DFT results

PtRh, thin film exposing the (101̄1) face, ~9 Å thick ({533} of the parent cubic lattice), outermost Pt replaced by Ag
functional: hybrid DFT (HSE06)
workfunction: 4.58 eV

orthorhombic Co₂La₂Mg (space group Immm), (010) surface plane, t_film = 11.4 Å
functional: AM05
workfunction: 2.64 eV

Ta3TiC4 (space group I4/mmm), (100) surface, 4.4 Å film
functional: DFT (r2SCAN)
workfunction: 3.23 eV

tetragonal AlPt₅Mg₄ (space group P4/mmm), (110) surface plane, t_film = 8.3 Å
functional: DFT (r2SCAN)
workfunction: 4.25 eV

MnIr5 (space group Cmmm), (010) surface, 17.0 Å film
functional: DFT (r2SCAN)
remark: doubtful
workfunction: 5.32 eV

tetragonal YMg₄Ca₅ (space group P4/mmm), (101) surface plane, t_film = 15.2 Å
functional: HSE12s
workfunction: 3.08 eV

cubic Sn₆GaBa₂ (space group Fm3̄m), (110) surface plane, t_film = 14.4 Å
functional: r2SCAN+SOC
workfunction: 3.40 eV

cubic Fe₂HfGe (space group Fm3̄m), (110) surface plane, t_film = 4.2 Å
functional: LDA+SOC
remark: doubtful
workfunction: 4.23 eV

Pd7Al3 (space group C2/m), (110) surface, 7.7 Å film
functional: DFT (r2SCAN)
workfunction: 4.52 eV

AgFeZr₄, thin film exposing the (110) face, around 9 angstroms thick, outermost zirconium swapped out for hafnium
functional: hybrid DFT (HSE06)
workfunction: 3.28 eV

monoclinic In₃Ag₂Au₅ (space group C2/c), (001) surface plane, t_film = 5.2 Å
functional: HISS
workfunction: 4.30 eV

orthorhombic AlAu₄ (space group Cmmm), (010) surface plane, t_film = 14.6 Å
functional: MS-B86bl
workfunction: 4.99 eV

tetragonal VNb₂Si₂ (space group P4/mbm), (101) surface plane, t_film = 12.4 Å
functional: DFT (r2SCAN)
workfunction: 3.92 eV

Ga₂Nb₂Ti, thin film exposing the (100) face, ~14 Å thick, indexed on the ordered crystal's axes, outermost Ga replaced by Ge
functional: DFT-PBEsol
workfunction: 4.14 eV

tetragonal NiCo₂ (space group I4₁/amd), (001) surface plane, t_film = 5.2 Å
functional: hybrid DFT (HSE06)
remark: doubtful
workfunction: 4.40 eV

W3Mo (space group P4/nmm), (100) surface, 9.4 Å film
functional: r2SCAN+SOC
workfunction: 4.08 eV

double perovskite MnCoY₂O₆, (010) surface plane, t_film = 8.3 Å
functional: DFT-PBEsol
remark: doubtful
workfunction: 4.73 eV

rhombohedral Ir₂Sc₄Si (space group R3̄m), (101̄1) surface plane, t_film = 15.4 Å
functional: r2SCAN+SOC
workfunction: 2.99 eV

CoRu₂Sc₃, thin film exposing the (110) face, ~9 Å thick ({110} of the parent cubic lattice), outermost Co replaced by Ni
functional: BEEF-vdW
workfunction: 4.12 eV

MgScPt (space group P-62m), (10-10) surface, 12.3 Å film
functional: r2SCAN+SOC
workfunction: 3.35 eV

Sc3HfCu2 (space group P4/mmm), (110) surface, 6.8 Å film
functional: r2SCAN+SOC
workfunction: 3.42 eV

hexagonal Cu₃Ni₂Pt (space group P6̄m2), (112̄0) surface plane, t_film = 7.7 Å
functional: DFT-PBEsol
workfunction: 4.81 eV

Zn₃TiZr₂, thin film exposing the (101) face, ~12 Å thick ({310} of the parent cubic lattice), outermost Zn replaced by Cu
functional: DFT (r2SCAN)
remark: doubtful: the cells may be in different spin or electronic states, so their differences needn't come from the stated change
workfunction: 3.93 eV

Ru2Si (space group C2/m), (001) surface, 10.8 Å film
functional: r2SCAN+rVV10
workfunction: 4.68 eV

tetragonal AgAuPdCa (space group I4̄m2), (100) surface plane, t_film = 6.3 Å
functional: DFT-PBEsol
workfunction: 3.56 eV

ZrIrCuAl (space group F-43m), (110) surface, 6.6 Å film
functional: DFT (LDA)
workfunction: 3.86 eV

FePtCu2 (space group P4mm), (110) surface, 9.5 Å film
functional: DFT (r2SCAN)
workfunction: 4.82 eV

monoclinic Sn₂TaSSe₅ (space group Cm), two-dimensional structure, N = 2 layers
functional: HSE06+D3(BJ)
remark: doubtful
workfunction: 5.33 eV

tetragonal AgF₂ (space group I4/mcm), (101) surface plane, t_film = 3.7 Å
functional: DFT (r2SCAN)
workfunction: 6.97 eV

rhombohedral Bi₂PtSe (space group R3̄m), (112̄0) surface plane, t_film = 4.0 Å
functional: TM
remark: doubtful
workfunction: 4.22 eV

PtSnNb2S8 (space group Pm), sheet, 2 layers
functional: DFT (LDA)
workfunction: 6.03 eV

Y2ZnAl (space group P4/mmm), (110) surface, 7.5 Å film
functional: DFT-PBEsol
workfunction: 3.68 eV